First-principles data

According to r²SCAN on r²SCAN+rVV10 geometries, a free-standing (001) film of 6 cation layers cut from antipolar orthorhombic (Pbca) HfO2 (indexed on a 10.0 × 5.2 × 5.0 Å cell, bare, doped with 1 Si for Hf per 52 Å² cell, dopants in the second cation layer) (remark: not checked against measurements; includes a lasting rearrangement of the host) has a solution energy (taking up α-cristobalite and giving off monoclinic HfO2) of 0.802 eV per Si and a change on doping in the vacuum-level step (face near the dopants minus far face) of -0.34 eV.